Calculated properties

DFT (r2SCAN) run on BaZrN2 (space group P4/nmm, No. 129), V_N^{×} finished: change of the net moment by a vacancy = 0.00 μB
r²SCAN+rVV10 run on TbH2Br (0001) (space group R-3m, No. 166) (remark: 4f levels left out) finished: semilocal electron affinity = 3.44 eV, semilocal ionisation energy = 5.43 eV
DFT (r2SCAN) run on Cu3SiTe4 (102) (space group I-42m, No. 121) finished: adsorption energy of whole NH3 in r2SCAN = -1.39 eV
r²SCAN+rVV10 run on PtAgBi2 (space group P-3m1, No. 164) finished: shear modulus = 24 GPa, Young's modulus = 66 GPa